initially bare Si(100), with buckled dimers (p(2×2)), after adsorbing 1.7 Br per nm², removal of one surface atom as SiBr(g), 1.18 nm² cell; rev-vdW-DF2//r2SCAN+rVV10 (remark: not checked against measurements; an upper bound); E_rem, lowest value among the sites found, any ligands sourced from the surface: 5.44 eV